DFT results

* HfZrO$_4$ (Pc, no. 7), N$_{\mathrm{O}}$-N$_{\mathrm{O}}$ complex, polar orthorhombic phase, Hf and Zr in alternate (001) planes, charge +4, at a 4-fold site of O, C1 symmetry: r2SCAN N–N bond length at the defect 1.120 Å, net spin magnetic moment 0 Bohr magnetons
* TiSi$_2$ (Fddd, no. 70), dissolved Fe, rich limits set by the pure elements or spontaneous vacancies, ignoring other compounds: r2SCAN (remark: not checked against measurements) equilibrium interstitial diffusion activation energy Q in the Ti-rich limit, measured from its lowest-energy site 2.30 eV, equilibrium interstitial diffusion activation energy Q in the Si-rich limit, measured from its lowest-energy site 2.55 eV
* ZrO$_2$(-111) (monoclinic, hydroxylated, bridging OH at 4.5 nm⁻²), N atom (in C6H18N3O3Zr; bonded to 2 C and Zr) of the adsorbed product of the step O-Zr(NMe2)3* + O3 → O-Zr(NMe2)2(NMeCH2-OOOH)* (earlier: Zr(NMe2)4 binds at O-H and loses NMe2 as HNMe2), coverage 0.75 per nm²: PBEsol ΔSCF on r2SCAN+rVV10 geometries (remark: its lab check passed, but had no case like this; the product may have lower forms) binding energy E$_b$ of the nitrogen 1s level with respect to the vacuum level of the surface without adsorbates (calibrated to one measured line) 402.55 eV
* H$_2$(ads) on Rh(111) precovered with cyclopentadienyl (Cp) groups at 2.5 per nm², 1.57 nm² cell: rev-vdW-DF2 (remark: an adsorbed state may be short-lived) smallest bond length between H of the adsorbate and Rh of the surface 1.66 Å, r(H–H) within the adsorbate 0.98 Å